Simulation summary

harmonic transition-state theory on optB88-vdW//rev-vdW-DF2 gives the elementary step *Ti(NH)F2 → *Ti(HF)NF on the N/Ti-terminated (100) surface of TiN (remark: the same calculation in rev-vdW-DF2 missed its lab check on barriers) a 200 °C forward rate constant, log10(k/s⁻¹) of -17.5, a 300 °C forward rate constant, log10(k/s⁻¹) of -12.1, a 400 °C forward rate constant, log10(k/s⁻¹) of -8.3 and a log10(k_rev/s⁻¹) at 300 °C of 11.2.

LAK on r2SCAN geometries gives an H atom (neighbours Zn at 1.64 Å (which has 4 O), Ga at 1.70 Å (3 O); nearest O at 2.50 and 2.50 Å) at an O vacancy holding one H (charge -1; as H on metal; the missing O was bonded to 2 Ga and 1 Zn; nearest metals Ga at 1.2 Å, Ga at 1.8 Å, Zn at 2.5 Å, Ga at 3.3 Å and Ga at 3.3 Å) in a-Ga-Zn-O (cation ratio Ga:Zn = 5:1) (remark: such values missed their lab check, which had only other elements; a learned potential made the glass; metals trap two of the electrons, and in HSE06 such forms are almost never as stable as charge +1) a ²H quadrupolar coupling constant (C_Q) of 0.088 MHz and an asymmetry parameter η of the electric field gradient tensor of 0.17.

LAK on r2SCAN geometries gives an O atom (bonded to 2 Ga and 1 Zn; 2.89 Å from the defect) at an O vacancy holding one H (charge -1; as H on metal; the missing O was bonded to 3 Ga; nearest metals Ga at 1.4 Å, In at 2.1 Å, Zn at 2.4 Å, Ga at 3.3 Å and Ga at 3.4 Å) in amorphous 1:3:2 indium-gallium-zinc oxide (remark: such values missed their lab check; a learned potential made the glass; metals trap two of the electrons, and in HSE06 such forms are almost never as stable as charge +1) a nuclear quadrupole coupling constant C_Q of ¹⁷O of 4.71 MHz.

CCSD(T)//ωB97X-D3(BJ) gives the gas-phase oxidative addition RhCp + SiH2Cl2 → Rh(SiH2Cl)CpCl (remark: the same calculation in ωB97M-V missed its lab check on transition metals' reaction enthalpies) a H(products) − H(reactants) at 298 K of -184.8 kJ/mol.

RPBE//rev-vdW-DF2 predicts that the reaction Al(N(CH3)2)2(Cp)* → Al(N(CH3)2)2* + (Cp)* on Al-terminated γ-TiAl(110) has a forward activation barrier from the adsorbed reactant of 0.18 eV and an apparent activation energy relative to the gas-phase reactant of -0.58 eV.

PBEsol on HSE06 geometries predicts that an oxygen–aluminum divacancy in θ-aluminum(III) oxide (charge +2, spin 3/2, on the Al site with 4 O at a mean 1.77 Å and the O site with 3 Al at a mean 1.83 Å, about Cs symmetry, nucleus: Al with 4 O at 1.76 to 1.79 Å, 5.98 Å from the atom with the most spin, mean of 2 alike) (remark: the ground state is unsure; the isotropic part lacks core polarization) has an isotropic ²⁷Al HFCC of -3.94 MHz and an axial part b of the aluminum-27 hyperfine interaction (A∥ = A_iso + 2b) of 0.32 MHz.

ωB97M-V//r2SCAN+rVV10 predicts that GaEt3 adsorbed on bare α-quartz SiO2(0001), closed by siloxane bridges (molecular adsorption, coverage 0.70 nm⁻²) (remark: not checked against measurements) has an E_ads (negative for stable adsorption) of -0.72 eV.

B2GP-PLYP-D3(BJ)//ωB97X-D3(BJ) gives the gas-phase dissociative electron attachment e⁻ + GeF2Cl2 → GeFCl2 + F⁻ (remark: not checked against measurements) a thermodynamic threshold energy at 0 K of 1.81 eV.

r2SCAN+rVV10 gives an O dopant on a Se site in cristobalite-like germanium(IV) selenide [I-42d, no. 122] a QTAIM charge of the O atom with the defect in the 0 charge state of -1.23 e and a QTAIM charge of the O atom with the defect in the -2 charge state of -1.23 e.

HSE06-D3(BJ)//r2SCAN+rVV10 predicts that the reaction SnH3* → SnH* + H2(g) (elimination from an adsorbed fragment; the group's H leaves with one of its own H atoms) at two bonded surface atoms (Si-SnH3 and Si-H) on otherwise H-passivated Si(110) surface (1.25 nm² surface cell) (remark: not checked against measurements; a higher saddle may lie on the way; the surface rearranged as it relaxed) has a reaction barrier of 1.41 eV and a backward barrier from the adsorbed products of 0.99 eV.

RPBE predicts that a single Cu adatom on one layer of pseudomorphic Pt on W(110) (remark: not checked against measurements; the added element's arrangement is assumed) has an adatom migration barrier for hopping in the most favorable direction of 0.220 eV.

r2SCAN+rVV10 gives rutile TiO2 with 1 Sn for Ti in 8 formula units ((110) film at +2% biaxial strain, space group Cm) (remark: not checked against measurements) a fraction of O character at the top of the valence band of 0.99, a Ti character of the CBM of 0.90 and an O character of the CBM of 0.06.